First-principles data

magnesium osmium hydride (Mg₂OsH₆) (Fm-3m, #225), holes by HSE06 + spin-orbit coupling (remark: The holes are so heavy that they may hop rather than move in bands, which the calculation assumes) -> peak relaxation-time-normalized power factor at 300 K 22 ×10¹⁰ W/(m K² s), peak relaxation-time-normalized power factor at 600 K 33 ×10¹⁰ W/(m K² s), peak relaxation-time-normalized power factor at 900 K 37 ×10¹⁰ W/(m K² s)
Na2GeS3 (P21/c), holes by r2SCAN + spin-orbit coupling -> peak relaxation-time-normalized power factor at 300 K 5.4 ×10¹⁰ W/(m K² s), peak relaxation-time-normalized power factor at 600 K 11 ×10¹⁰ W/(m K² s), peak relaxation-time-normalized power factor at 900 K 13 ×10¹⁰ W/(m K² s)